r2SCAN (on a learned potential's structures, which DFT didn't relax again where its forces were small, with any size correction from that potential's own relaxations) predicts that In2(CN2)3 in R-3c has an interstitial Cu migration barrier along the lowest-energy path of 1.213 eV.
r2SCAN (on a learned potential's structures, which DFT didn't relax again where its forces were small, with any size correction from that potential's own relaxations) gives rock-salt BaO in Fm-3m an interstitial Cu migration barrier along the lowest-energy path of 0.496 eV.
r2SCAN (on a learned potential's structures, which DFT didn't relax again where its forces were small, with any size correction from that potential's own relaxations) gives AlTaO4 in C2/m (ion: Cu, by: interstitial, directions: 1) an interstitial Cu migration barrier along the lowest-energy path of 0.46 eV.
r2SCAN (on a learned potential's structures, which DFT didn't relax again where its forces were small, with any size correction from that potential's own relaxations) gives Sr6YCr(BO3)6 in R-3 (ion: Cu, by: interstitial, directions: 1) (remark: here with no correction for the supercell's size) an interstitial Cu migration barrier along the lowest-energy path of 0.758 eV.
r2SCAN+rVV10 (on a learned potential's structures, which DFT didn't relax again where its forces were small, with any size correction from that potential's own relaxations) predicts that Mg2Cd2TeSe3 in C2 (ion: Cu, by: interstitial, directions: 1) has an interstitial Cu migration barrier along the lowest-energy path of 0.48 eV.
r2SCAN (on a learned potential's structures, which DFT didn't relax again where its forces were small, with any size correction from that potential's own relaxations) predicts that spiroffite-type Co2Te3O8 has an interstitial Cu migration barrier along the lowest-energy path of 0.854 eV.
r2SCAN (on a learned potential's structures, which DFT didn't relax again where its forces were small, with any size correction from that potential's own relaxations) predicts that NaTaN2 in R-3m (ion: Cu, by: interstitial, directions: 1) has an interstitial Cu migration barrier along the lowest-energy path of 0.04 eV.
r2SCAN (on a learned potential's structures, which DFT didn't relax again where its forces were small, with any size correction from that potential's own relaxations) predicts that CdCN2 in R-3m (remark: here with no correction for the supercell's size) has an interstitial Cu migration barrier along the lowest-energy path of 0.545 eV.
r2SCAN (on a learned potential's structures, which DFT didn't relax again where its forces were small, with any size correction from that potential's own relaxations) predicts that Lu4N2S3 in C2/m (ion: Cu, by: interstitial, directions: 1) has an interstitial Cu migration barrier along the lowest-energy path of 0.863 eV.
r2SCAN (on a learned potential's structures, which DFT didn't relax again where its forces were small, with any size correction from that potential's own relaxations) gives Ti8O13 in R-3 an interstitial Cu migration barrier along the lowest-energy path of 0.715 eV.
r2SCAN (on a learned potential's structures, which DFT didn't relax again where its forces were small, with any size correction from that potential's own relaxations) predicts that natisite-type Li2TiSiO5 (ion: Cu, by: interstitial, directions: 1) has an interstitial Cu migration barrier along the lowest-energy path of 0.413 eV.
r2SCAN (on a learned potential's structures, which DFT didn't relax again where its forces were small, with any size correction from that potential's own relaxations) gives scheelite SrWO4 an interstitial Cu migration barrier along the lowest-energy path of 0.859 eV.
r2SCAN (on a learned potential's structures, which DFT didn't relax again where its forces were small, with any size correction from that potential's own relaxations) predicts that Ba3GeO5 in I4/mcm (remark: here with no correction for the supercell's size) has an interstitial Cu migration barrier along the lowest-energy path of 0.61 eV.
r2SCAN (on a learned potential's structures, which DFT didn't relax again where its forces were small, with any size correction from that potential's own relaxations) gives Sr4RuO6 in R-3c an interstitial Cu migration barrier along the lowest-energy path of 0.821 eV.
r2SCAN+U (on a learned potential's structures, which DFT didn't relax again where its forces were small, with any size correction from that potential's own relaxations) gives NiCoV4O12 in C2 an interstitial Cu migration barrier along the lowest-energy path of 0.917 eV.
r2SCAN (on a learned potential's structures, which DFT didn't relax again where its forces were small, with any size correction from that potential's own relaxations) gives Al2SiO5 in Cmcm an interstitial Cu migration barrier along the lowest-energy path of 1.448 eV.
r2SCAN+U (on a learned potential's structures, which DFT didn't relax again where its forces were small, with any size correction from that potential's own relaxations) predicts that MgNiGa2Cr2O8 in C2 (ion: Cu, by: interstitial, directions: 1) (remark: here with no correction for the supercell's size) has an interstitial Cu migration barrier along the lowest-energy path of 0.588 eV.
r2SCAN (on a learned potential's structures, which DFT didn't relax again where its forces were small, with any size correction from that potential's own relaxations) gives orthorhombic perovskite SmRhO3 an interstitial Cu migration barrier along the lowest-energy path of 0.709 eV.
r2SCAN (on a learned potential's structures, which DFT didn't relax again where its forces were small, with any size correction from that potential's own relaxations) gives X2-Sc2SiO5 in C2/c (remark: here with no correction for the supercell's size) an interstitial Cu migration barrier along the lowest-energy path of 0.453 eV.
r2SCAN (on a learned potential's structures, which DFT didn't relax again where its forces were small, with any size correction from that potential's own relaxations) gives zircon-type ZrSiO4 an interstitial Cu migration barrier along the lowest-energy path of 0.037 eV.
r2SCAN+U (on a learned potential's structures, which DFT didn't relax again where its forces were small, with any size correction from that potential's own relaxations) gives Na3TlFe2O6 in C2/m (ion: Cu, by: interstitial, directions: 1) an interstitial Cu migration barrier along the lowest-energy path of 0.096 eV.
r2SCAN (on a learned potential's structures, which DFT didn't relax again where its forces were small, with any size correction from that potential's own relaxations) predicts that Sm6NpO12 in R-3 (ion: Cu, by: interstitial, directions: 1) has an interstitial Cu migration barrier along the lowest-energy path of 1.397 eV.
r2SCAN (on a learned potential's structures, which DFT didn't relax again where its forces were small, with any size correction from that potential's own relaxations) predicts that Ca13Nb3Si8O36 in P1 has an interstitial Cu migration barrier along the lowest-energy path of 0.566 eV.
r2SCAN+U (on a learned potential's structures, which DFT didn't relax again where its forces were small, with any size correction from that potential's own relaxations) predicts that In2V2O7 in C2/m has an interstitial Cu migration barrier along the lowest-energy path of 0.23 eV.
r2SCAN (on a learned potential's structures, which DFT didn't relax again where its forces were small, with any size correction from that potential's own relaxations) predicts that CaSnSiO5 in C2/c has an interstitial Cu migration barrier along the lowest-energy path of 0.87 eV.
r2SCAN (on a learned potential's structures, which DFT didn't relax again where its forces were small, with any size correction from that potential's own relaxations) predicts that Sr5Ga6O14 in P21/c (ion: Cu, by: interstitial, directions: 1) (remark: here with no correction for the supercell's size) has an interstitial Cu migration barrier along the lowest-energy path of 0.812 eV.
r2SCAN+U (on a learned potential's structures, which DFT didn't relax again where its forces were small, with any size correction from that potential's own relaxations) gives Mg5VO6 in C2/m an interstitial Cu migration barrier along the lowest-energy path of 0.152 eV.